First-principles data

With r2SCAN meta-GGA, we obtain for potassium substituting for beryllium (KBe) in bromellite (BeO) a d_min(K–O), q = 0 of 2.07 Å and a K off-site displacement, q = 0 of 0.19 Å.
With harmonic transition-state theory on rev-vdW-DF2, we obtain for the reaction CH3CH(CH3)OH* → CH3CH(CH3)O* + H* on Rh(111) precovered with 6.0 Cl per nm² (1.01 nm² cell) (remark: this method missed its lab check on clean surfaces' barriers; may be too fast, as any rise to the separated fragments isn't counted) a 200 °C forward rate constant, log10(k/s⁻¹) of 2.6, a 300 °C forward rate constant, log10(k/s⁻¹) of 4.3 and a 400 °C forward rate constant, log10(k/s⁻¹) of 5.6.
With r2SCAN-D4/SMD//B3LYP-D4, we obtain for the aqueous cleavage of the Si-O bond of Si(CH(CH3)2)(OH)2-OSiH3 (a cluster model of a low-k film or a silane's monolayer) by water (helped by H3PO4) (explicit solvation by 3 further H2O, 1 mol dm⁻³ etchant, by an associative mechanism) (remark: this method missed its lab check) a product-complex free energy at 25 °C, referenced to the free reactants of 28.0 kJ mol⁻¹.
Calculations on a surface Zr atom (bonded to 6 O, and to O of the adsorbate; 1.3 Å below the adsorbate-free surface's top heavy atom) beside the adsorbed product of the step O-Hf(NEtMe)3* + H2O → O-Hf(NEtMe)2(OH)* + HNEtMe (earlier: Hf(NEtMe)4 binds at O-H and loses NEtMe as HNEtMe) on hydroxylated monoclinic ZrO2(-111), with 4.5 bridging OH per nm² (coverage 0.75 per nm²) with HSE06 ΔSCF on r2SCAN+rVV10 geometries (remark: its lab check passed, but had no case like this; its calibration, in a metal, may not carry over; the product may have lower forms; less sure, as electrons probably drifted into a level that the hole pulls down; less sure for a transition metal in a compound) yield a Zr 3d5/2 core ionization energy (relative to the vacuum level of the surface with no adsorbate, calibrated using one experimental peak) of 186.47 eV.
With r2SCAN+rVV10, we obtain for a loss peak (mostly the O-H stretch of hydrogen-bonded OH bonded to Si) in the infrared difference spectrum (after less before, reacting groups only, field normal to the surface, 20 cm-1 line width) of the step O-H* + O-Ru(EtCp)* → (O)2Ru* + EtCpH (earlier: Ru(EtCp)(dmpd) binds at O-H and loses dmpd as Hdmpd; dmpd = 2,4-dimethylpentadienyl) on amorphous SiO2 with 4.1 OH per nm² (1.5 nm² cell) (remark: such values missed their lab check in r2SCAN+rVV10; one small patch, and a learned potential made the glass; the product may have lower forms) a harmonic frequency of 2783 cm-1.
Calculations on interstitial hydrogen in amorphous indium hafnium zinc oxide (In:Hf:Zn = 3:1:2) (mean for O sites in In2Zn1 coordination) with r2SCAN meta-GGA (remark: a learned potential made the glass; not checked against measurements) yield an energy offset from the mean O site, q = +1 of -0.39 eV.
Calculations on the nitrogen–zinc complex (NO–ZnSn) in tetragonal rutile SnO2 (charge +3, C1 symmetry, local vibrational mode: the 3rd highest of 3) with r2SCAN meta-GGA (remark: its lab check passed, but had no case like this; may lie within the host's longitudinal optical band) yield a harmonic ¹⁴N → ¹⁵N isotope shift for the defect N atom of -4.3 cm-1.
With HSE06 on r2SCAN+rVV10 geometries, we obtain for polar o-HfO2 with 6.25% of the cations replaced by Lu and 1.56% of the O sites left vacant as compensation ((001) epitaxial film, -2% biaxial strain, alloy modeled by one Hf30Lu2O63 SQS, polarization reversal of 32 formula units along the lowest path found without constraints) (remark: not checked against measurements; the path passes a structure below both polar states) a ferroelectric switching barrier of 30.9 meV per formula unit.
With DD-RSH-CAM, we obtain for iridium substituting for tantalum (IrTa) in Ta3N5 (No. 63) (8f site, 6-fold N coordination, ⟨d⟩ = 2.09 Å) a d_min(Ir–N), q = -2 of 2.07 Å and an Ir off-site displacement, q = -2 of 0.10 Å.
With r2SCAN+rVV10, we obtain for the reaction Co* + 2 HCl(g) + PMe3(g) → Co vacancy holding 2 H + CoCl2(PMe3)(g) at a top Co atom (originally bonded to 5 O) on bare CoO(100) surface (1.42 nm² surface cell) (remark: not checked against measurements; a structure isn't fully relaxed; another spin state is close in energy) an energy change of the overall reaction per etched atom of -1.46 eV.
Calculations on a Ga atom (neighbours O at 1.91, 1.93, 2.05, 2.10 and 2.12 Å; H at 1.76 Å; nearest metal Ga at 2.99 Å; 1.76 Å from the defect) at an O vacancy with one H 3.6 Å away (charge -1; as H on metal; the missing O was bonded to 2 In and 1 Ga; the metals nearest to the vacant site are Zn at 1.5 Å, In at 1.9 Å, Zn at 2.1 Å, Zn at 2.6 Å and Ga at 3.0 Å) in non-crystalline InGaZnO4 formed by cooling at 270 kelvin per picosecond with LAK ΔSCF on r2SCAN geometries (remark: not checked against measurements; a learned potential made the glass; metals trap two of the electrons, and in HSE06 such forms are almost never as stable as charge +1; includes a lasting rearrangement of the glass; without the cell's charged background, about 0.2 eV higher per unit of positive charge) yield a Ga 2p core-level binding energy shift relative to the Ga average in the defect-free film of 0.03 eV.
Calculations on the scandium–tantalum complex (ScHf–TaHf) in monoclinic HfO2 (No. 14) (charge -1, spin 1/2, about C1 symmetry, nucleus: Hf with 7 O at 2.05 to 2.25 Å, 3.44 Å from the atom with the most spin) with DD-PBE0 on HSE06 geometries (remark: hardly checked against measurements for such a metal; the isotropic part lacks core polarization) yield an A_iso(¹⁷⁷Hf) of 13.0 MHz and a ¹⁷⁷Hf anisotropic hyperfine parameter b (A∥ = a + 2b) of 0.30 MHz.
With RPBE ΔSCF on r2SCAN+rVV10 geometries, we obtain for a C atom (bonded to H and 2 N, and to Ru of the surface; one of 2 alike) of intact adsorbed 1,2,4-triazole on bare Ru(0001) slab (areal coverage of 0.99 per square nanometer) (remark: not checked against measurements) a core-level C 1s binding-energy shift (relative to C bonded to H and 2 N in gaseous triazole, a mean over 2 such atoms, after adding the adsorbate-free surface's work function) of -1.71 eV.
Calculations on copper substituted for nickel at the coincidence-site-lattice (CSL) interface of NiAl(110) and Ru(0001) (A = 0.93 nm² per solute, coincidence lattice of 8:15 surface meshes, azimuthal rotation 30°, Ru strained by -0.2% and -2.2%) with RPBE (remark: not checked against measurements; an idealized interface, with no sites tried inside the Ru) yield a lowest segregation energy, referenced to a substitutional site in bulk NiAl (negative values favour segregation) of -0.35 eV.
Calculations on the iron–vacancy complex (FeIn–VIn) in InP (lowest-energy state along the hop path) with GGA-PBEsol (remark: a rival form or path lies close; the same calculation in r2SCAN missed its lab check) yield a lowest principal value of the elastic dipole tensor for q = -3, EF = E_VBM (positive = expansive) of -16.7 eV, an intermediate principal value of the elastic dipole tensor (positive = expansive) for charge state -3, Fermi level at the VBM of -16.1 eV and an elastic dipole tensor, max. principal value (q = -3, EF at VBM, > 0 for expansion) of -15.7 eV.
Calculations on gaseous TiCp (name: (cyclopentadienyl)titanium) with G0W0@ωB97X-D3(BJ)//ωB97X-D3(BJ) (remark: not checked against measurements; a ground state's spin is unsure) yield an IE of occupied level 1, numbered from the top with degenerate levels merged of 5.8 eV, an IE of occupied level 2, numbered from the top with degenerate levels merged of 7.3 eV, an IE of occupied level 3, numbered from the top with degenerate levels merged of 7.7 eV, an IE of occupied level 4, numbered from the top with degenerate levels merged of 9.3 eV, an IE of occupied level 5, numbered from the top with degenerate levels merged of 13.4 eV and an IE of occupied level 6, numbered from the top with degenerate levels merged of 13.6 eV.
With PBEsol on r2SCAN+rVV10 geometries, we obtain for a short-circuited Mo(110)/Hf0.5Zr0.5O2(001)/Mo(110) capacitor with a polar Pca2_1 film (abrupt-interface single-domain slab with 8 cation planes, ordered cation arrangement, film lattice imposed in plane on bcc Mo, zero of polarization at cubic fluorite, 1/6 O inserted at the top interface per topmost cation, P toward the top electrode) (remark: not checked against measurements) an electric field across the film thickness (negative when opposing the polarisation) of 0.3 MV/cm.
With rev-vdW-DF2 on r2SCAN+rVV10 geometries, we obtain for the reaction In-O + H2 → In-H + H-O of one molecule with one In-O bond in In2O3 (amorphous) (average of 3 typical bonds) (remark: the same calculation in r2SCAN+rVV10 missed its lab check on reaction energies; a learned potential made the glass; the search is unsure in glasses with a metal; reducing the cations instead may be far more favourable) an overall reaction energy from the free gas molecule and guest-free glass to the product (negative if downhill) of 1.14 eV.
Calculations on the etch step (*N)SiF3 + CHF3(g) → *N(CHF2) + SiF4(g) (CHF3 breaking the last Si-N back bond; once the site has reacted with 2 HF) on amorphous Si3N4 terminated with 4.3 F atoms and 4.3 NH groups per nm² (scission of the 1.67 Å bond at the Si with starting bonds Si-F 1.57, 1.58, 1.58 Å and Si-N 1.67 Å, in-plane cell area 1.16 nm²) with r2SCAN+rVV10 (remark: one patch of a glass that a learned potential made; one site of one small amorphous model; the surface is metastable, as it has a lower form) yield a change in zero-point energy from the adsorbed reactant to the transition state of -0.08 eV, a zero-point energy correction to the TS energy with respect to the isolated reactants of -0.06 eV and a ZPE correction to the reactant adsorption energy of 0.02 eV.
Calculations on the manganese interstitial (Mn_i) in ZrSiO4 (No. 141) with DD-RSH-CAM (remark: a lower state may be missing; this method missed its lab check on levels) yield an emission FWHM at 300 K for electron capture in charge state +3 of 0.89 eV.
With rev-vdW-DF2 with HSE06 band edges, we obtain for silicon substituting for magnesium (SiMg) in ordered Mg0.5Zn0.5Se (No. 115) (atomically ordered alloy, each species in equilibrium with its pure elemental phase) (remark: not checked against measurements) a defect formation energy with EF halfway between the VBM and CBM of 2.84 eV and a thermodynamically stable charge state at EF = E_VBM + Eg/2 of 2 e.
With HSE06 hybrid DFT, we obtain for Co on Mo's site beside O on S's site in free-standing monolayer 2H-MoS2 (remark: a hybrid suits the metal reservoir poorly; a lower bound, as the guest's own compounds aren't counted; not checked against measurements) an E_f(q = 0) (Mo-rich, Co from hcp Co, O from O2 gas) of 1.76 eV and an E_f(q = 0) (S-rich, Co from hcp Co, O from O2 gas) of 0.30 eV.
With r2SCAN+rVV10//rev-vdW-DF2, we obtain for solid Cr(C10H10)(CO)3 (C10H10 has SMILES CC1=Cc2ccccc2C1) (molecular crystal, space group P212121, 4 formula units per primitive cell) (remark: the same calculation in rev-vdW-DF2 missed its lab check on differences between like compounds) a vibrationless sublimation energy Δ_subE at 0 K of 127.4 kJ mol⁻¹ and a ΔH_subl at T = 298 K of 121.8 kJ mol⁻¹.
With r2SCAN+rVV10//rev-vdW-DF2, we obtain for the reaction Ti(N(CH3)2)2Cl* → Ti(N(CH3)2)Cl* + N(CH3)2* on Si/Ti-terminated C54-TiSi2(131) (axes a < b < c) (remark: the same calculation in rev-vdW-DF2 missed its lab check) a forward activation barrier from the adsorbed reactant of 1.26 eV.